underdense amorphous InGaZnO<sub>4</sub> of density 5.24 g/cm³, In atom (bonded to 6 O at 2.12 to 2.40 Å), quenched, defect-free, sample ID 2; HSE06 on r2SCAN geometries (remark: such values missed their lab check, which had only other elements; a learned potential made the glass); quadrupole coupling constant C_Q of ¹¹⁵In 243 MHz